| Formula | System | Theory | Remark | Result |
|---|---|---|---|---|
| gaseous As(SH)3 | name: tris(sulfanyl)arsine | B2GP-PLYP-D3(BJ)//ωB97X-D3(BJ) | not checked against measurements | ionisation energy (vertical) 8.88 eV; AIE 8.70 eV; adiabatic electron affinity 0.92 eV; anion vertical electron detachment energy (VEDE) 2.58 eV |
| gaseous iPr-fmd | name: the neutral radical of the N,N'-diisopropylformamidinato ligand | PBE0-D3(BJ)//ωB97X-D3(BJ) | not checked against measurements | ionisation energy (vertical) 8.85 eV; AIE (cation rearranges) 5.69 eV; vertical EA 1.70 eV; anion vertical electron detachment energy (VEDE) 1.97 eV |
| gaseous TaClBr3 | name: tribromochlorotantalum | CCSD(T)//ωB97X-D3(BJ) | not checked against measurements | ionisation energy (vertical) 7.18 eV; AIE 6.94 eV; vertical EA 1.73 eV; adiabatic electron affinity 2.05 eV; anion vertical electron detachment energy (VEDE) 2.32 eV |
| gaseous [GaBr3]2 | name: gallium tribromide dimer | ωB97M-V//ωB97X-D3(BJ) | - | ionisation energy (vertical) 10.63 eV |
| gaseous ZnClBr | name: bromochlorozinc | PBE0-D3(BJ)//ωB97X-D3(BJ) | - | ionisation energy (vertical) 10.79 eV |
| gaseous ZrH3 | name: zirconium trihydride | PBE0-D3(BJ)//ωB97X-D3(BJ) | not checked against measurements | ionisation energy (vertical) 7.68 eV; AIE 7.46 eV; vertical EA 0.61 eV |
| gaseous NiCp(allyl) | name: (allyl)(cyclopentadienyl)nickel | PBE0-D3(BJ)//ωB97X-D3(BJ) | not checked against measurements; the double hybrid and the other functionals disagree | ionisation energy (vertical) 6.81 eV; anion vertical electron detachment energy (VEDE) 1.03 eV |
| gaseous LaCl3(OH2) | name: aquatrichlorolanthanum | PBE0-D3(BJ)//ωB97X-D3(BJ) | not checked against measurements | ionisation energy (vertical) 10.34 eV; AIE 9.58 eV; vertical EA 0.70 eV; adiabatic electron affinity 0.94 eV; anion vertical electron detachment energy (VEDE) 1.44 eV |
| gaseous AlH2(nBu) | name: butyldihydridoaluminium | B2GP-PLYP-D3(BJ)//ωB97X-D3(BJ) | - | ionisation energy (vertical) 9.53 eV; AIE 8.54 eV |
| gaseous Fe(NO) | name: nitrosyliron | CCSD(T)//ωB97X-D3(BJ) | not checked against measurements; a ground state's spin is unsure | ionisation energy (vertical) 7.21 eV; AIE 7.04 eV; vertical EA 1.40 eV; adiabatic electron affinity 1.45 eV |
| gaseous TiF(NH3) | name: amminefluorotitanium | r²SCAN-D4//ωB97X-D3(BJ) | not checked against measurements; a ground state's spin is unsure | ionisation energy (vertical) 6.11 eV; AIE 5.98 eV; vertical EA 0.44 eV; adiabatic electron affinity 0.49 eV |
| gaseous AlH(NHMe) | name: hydrido(methylamido)aluminium | CCSD(T)//ωB97X-D3(BJ) | not checked against measurements | ionisation energy (vertical) 7.59 eV; AIE 6.75 eV; vertical EA 0.69 eV; adiabatic electron affinity 1.04 eV; anion vertical electron detachment energy (VEDE) 1.32 eV |
| gaseous ReO3Br | name: bromotrioxorhenium | CCSD(T)//ωB97X-D3(BJ) | not checked against measurements | ionisation energy (vertical) 12.08 eV; AIE 11.88 eV; vertical EA 1.37 eV; adiabatic electron affinity 1.91 eV; anion vertical electron detachment energy (VEDE) 2.31 eV |
| gaseous ZnMe(CH2Ph) | name: (benzyl)(methyl)zinc | ωB97M-V//ωB97X-D3(BJ) | - | ionisation energy (vertical) 7.95 eV |
| gaseous RhBr(CO) | name: bromo(carbonyl)rhodium | r²SCAN-D4//ωB97X-D3(BJ) | not checked against measurements | ionisation energy (vertical) 9.20 eV; vertical EA 2.63 eV; adiabatic electron affinity 2.85 eV; anion vertical electron detachment energy (VEDE) 2.93 eV |
| gaseous GaOBr | name: bromooxogallium | ωB97M-V//ωB97X-D3(BJ) | not checked against measurements | ionisation energy (vertical) 10.05 eV; AIE 9.80 eV; vertical EA 0.83 eV; adiabatic electron affinity 1.88 eV; anion vertical electron detachment energy (VEDE) 3.04 eV |